When the band of the O-H stretch of weakly hydrogen-bonded OH bonded to Si (the lower in wavenumber of 2 such; 2 modes per cell) at the reacting site before the step O-H* + HfBr4 → O-HfBr3* + HBr on Q³ α-cristobalite SiO$_2$(101) surface (4.9 SiOH nm⁻²) (in-plane cell area of 1.6 nm²) is calculated with rev-vdW-DF2, the mean length of the stretching bonds is 0.981 Å.